Q: What does r²SCAN give for orthorhombic In5Sn2Bi (Pbam, no. 55)?
A: The formation energy relative to the convex hull is 86 meV per atom.

Q: What does r²SCAN+rVV10 give for tetragonal Cs3Ca2Cl6 (I4/mmm, no. 139)?
A: The formation energy relative to the convex hull is 53 meV per atom, the cohesion energy is 3.75 eV/atom and the theoretical density is 3.00 g/cc.

Task: estimate the r²SCAN+rVV10 result for monoclinic Li3NpPu2Te6 (C2/m, no. 12).
Answer: formation energy relative to the convex hull 7 meV per atom

Q: What does r²SCAN+rVV10 give for orthorhombic Ca6TeS4 (Cmcm, no. 63)?
A: The formation energy relative to the convex hull is 83 meV per atom, the Fermi-level density of states is 0.30 per eV per atom and the bare linear specific-heat coefficient γb is 7.8 mJ/(mol K²).

Task: estimate the r²SCAN result for orthorhombic Ca5NbN4F2 (Amm2, no. 38).
Answer: formation energy relative to the convex hull 83 meV per atom and cohesion energy 5.06 eV/atom

Task: estimate the r²SCAN result for tetragonal Nb2VRu9 (P4/mmm, no. 123).
Answer: formation energy relative to the convex hull 81 meV per atom

Task: estimate the r²SCAN result for orthorhombic Mn2FeGa (Imm2, no. 44).
Answer: formation energy relative to the convex hull 31 meV per atom, Fermi-level density of states 0.32 per eV per atom and bare linear specific-heat coefficient γb 3.00 mJ/(mol K²)

Q: What does r²SCAN give for monoclinic Na3Th2NpN6 (C2/m, no. 12)?
A: The formation energy relative to the convex hull is 36 meV per atom.